First-principles data

| compound | case | theory | remark | result |
|---|---|---|---|---|
| amorphous SiO<sub>2</sub> with 4.1 OH/nm² | reaction [CH3O3S]* + Mo(CO)6 → [CH3O3S]Mo(CO)5* + CO at a full inhibitor layer of methanesulfonic acid (bound by MeSO3H + OH* → CH3SO3* + H2O; 3.4 per nm²), 1.45 nm² slab cell, gas phase at 10 Pa | transition-state theory on optB88-vdW//r2SCAN+rVV10 | not checked against measurements; one patch of a glass that a learned potential made; the slab has a lower form; with estimated vibrations | Arrhenius activation energy E<sub>a</sub> with the adsorbed state as initial state, T = 250 °C 1.49 eV; log10 of the rate constant from the adsorbed state in s⁻¹ at 250 °C -1.4; log10(k_−1/s⁻¹) for the reverse step at 250 °C 7.9; E<sub>a</sub> for desorption of the gaseous product (Arrhenius, 250 °C) 0.15 eV; decadic logarithm of the rate constant for release of the gaseous product from the surface in s⁻¹ at 250 °C 12.1; log10 of the probability of reaction per gas-surface collision at 250 °C -11.4 |
| amorphous Al2O3 with 7.2 OH per nm² | reaction O-H* + RuCpEt(CO)2 → O-RuEt(CO)2* + CpH (RuCpEt(CO)2 = dicarbonyl(cyclopentadienyl)(ethyl)ruthenium), 1.11 nm² cell, gas at 10 Pa | transition-state theory on optB88-vdW//r2SCAN+rVV10 | r2SCAN+rVV10 missed its lab check on sticking probabilities; a higher saddle may lie on the way; includes a surface proton's move; one patch of a glass that a learned potential made; the slab has a lower form | Arrhenius activation energy E<sub>a</sub> with the adsorbed state as initial state, T = 250 °C 1.03 eV; log10 of the rate constant from the adsorbed state in s⁻¹ at 250 °C 2.8 |
| bare Ru(0001) surface | reaction Hf(NMe2)4 → C8H23HfN4* + H* (by C-H scission; Hf(NMe2)4 = tetrakis(dimethylamido)hafnium) at a full inhibitor layer of C6H6 (bound by C6H6 → C6H6*; 2.5 per nm²), 1.57 nm² slab cell, gas phase at 10 Pa | transition-state theory on rev-vdW-DF2//r2SCAN+rVV10 | not checked against measurements; includes a rearrangement of the surface; the inhibitors move aside, over an unknown barrier; with estimated vibrations | Arrhenius activation energy E<sub>a</sub> with the adsorbed state as initial state, T = 250 °C 1.56 eV; log10 of the rate constant from the adsorbed state in s⁻¹ at 250 °C -6.4; log10(k_−1/s⁻¹) for the reverse step at 250 °C 4.3; log10 of the probability of reaction per gas-surface collision at 250 °C -19.9 |
| amorphous Si<sub>3</sub>N<sub>4</sub> with 4.3 NH<sub>2</sub> and 4.3 NH per 100 Å² of surface | reaction N-H* + Hf(NMe2)4 → N-Hf(NMe2)3* + HNMe2 (Hf(NMe2)4 = tetrakis(dimethylamido)hafnium) at a full inhibitor layer of 2,2,6,6-tetramethyl-3,5-heptanedione (enol) (bound by Hthd + NH2* → C11H19O2* + NH3; 1.7 per nm²), less one molecule per cell,, 1.16 nm² slab cell, gas phase at 10 Pa | transition-state theory on HSE06-D3(BJ)//r2SCAN+rVV10 | not checked against measurements; its edge-sharing tetrahedra may be unusually reactive; one patch of a glass that a learned potential made; the reference layer relaxed to a lower form; the slab has a lower form; with estimated vibrations | Arrhenius activation energy E<sub>a</sub> with the adsorbed state as initial state, T = 250 °C 1.10 eV; log10 of the rate constant from the adsorbed state in s⁻¹ at 250 °C -3.1; log10(k_−1/s⁻¹) for the reverse step at 250 °C 3.2; log10 of the probability of reaction per gas-surface collision at 250 °C -12.4 |